Computed values

crystal, space group, method, remark, energy of mixing from RbCl and CsCl in the Pm-3m structure [meV/atom]
ordered Cs₀.₅Rb₀.₅Cl, "P4/mmm, No. 123", DFT (PBE), doubtful: it includes the strain energy of another functional's geometry, 8.525